Computed values

Compound	Space group	Case	Theory	Theoretical minimum vertical band gap [eV]
rhombohedral Sc<sub>4</sub>SSe<sub>3</sub>Te<sub>2</sub>	R3m, rhombohedral	on the lattice of In4SSe3Te2	HSE06+D3(BJ)	2.039